Calculated properties

At the LDA on r2SCAN+rVV10 geometries level, a zero-bias junction of w-Al<sub>0.75</sub>Y<sub>0.25</sub>N(0001) with N-terminated NbN(111) on both sides (thickness = 8 cation planes, lower-concentration cation in ordered zigzag chains, misfit strain applied to the rock-salt NbN electrodes, abrupt interfaces and a single domain assumed) (remark: the same calculation in r2SCAN+rVV10 missed its lab check; the electrode is strained by up to 7.4%; an electrode reconstructed; includes any change in the interface's bonding) shows an electron barrier change ΔΦ<sub>n</sub> upon polarization switching (away from the electrode minus toward it) of 0.28 eV.